Computed values

formula; space group; case; functional; frequency below which heat is carried (50%) [cm-1]; frequency below which heat is carried (90%) [cm-1]
InGa3N4; P-43m, No. 215; at 300 K; DFT (r2SCAN); 97; 199
Tm2Ru2O7; Fd-3m; at 300 K; DFT (r2SCAN); 50; 194
InGa2N3; Cmc21, No. 36; at 600 K; DFT (r2SCAN); 76; 206
MnIn2F8; C2/m, No. 12; at 300 K; r2SCAN+U; 57; 192
Ti8CN7; Fm-3m, No. 225; at 300 K; DFT (r2SCAN); 151; 209
Ba3P3N7; P2/c; at 300 K; DFT (r2SCAN); 50; 336
Sc2O3; R-3c, No. 167; at 300 K; DFT (r2SCAN); 94; 265
hexagonal LiIO3; -; at 300 K; DFT (r2SCAN); 60; 200